Al$_{2}$LaBaGe$_{2}$ in No. 164
functional: AM05
density of states within about 0.2 eV of the Fermi level: 0.440 states/eV per atom

Co$_{2}$TiGe in No. 225
functional: MS1
density of states within about 0.2 eV of the Fermi level: 0.209 states/eV per atom
mean Fermi velocity: 4.560 10⁵ m/s
spin polarisation near the Fermi level: 100 %
largest spin moment on one atom: 1.149 μB

IrRh3 in Cmmm
functional: hybrid DFT (HSE06)
density of states within about 0.2 eV of the Fermi level: 0.884 states/eV per atom
mean Fermi velocity: 6.532 10⁵ m/s

TiW$_{2}$B$_{2}$ in No. 127
functional: DFT (LDA)
density of states within about 0.2 eV of the Fermi level: 0.229 states/eV per atom